formula & symmetry & functional & E_onset (direct absorption, α = 1/μm) [eV] & calculated absorption edge offset above E_g [eV] & E_onset (direct absorption, α = 10/μm) [eV] & optical absorption coefficient for vertical transitions at a wavelength of 589 nm [per μm] & limiting efficiency of a 0.5-micrometre-thick solar cell based on the direct absorption spectrum [%] \\
\hline
BaSiO3 (barium metasilicate) & P2_1/c & r²SCAN shifted to the HSE06 gap & 6.97 & 0.48 & 7.55 & 0.00 & 0.0 \\
CsV(C2O4)2·6H2O & C2/m & r²SCAN+U+rVV10 shifted to the HSE06 gap & 4.61 & 0.82 & 4.74 & 0.00 & 0.0 \\
KAc2US6 & R3 & r²SCAN+rVV10 shifted to the HSE06 gap & 3.42 & 0.61 & 3.60 & 0.00 & 2.6 \\
Ca3Y2NpN6 & C2/m & r²SCAN shifted to the HSE06 gap & 2.87 & 0.07 & 3.24 & 0.00 & 5.5 \\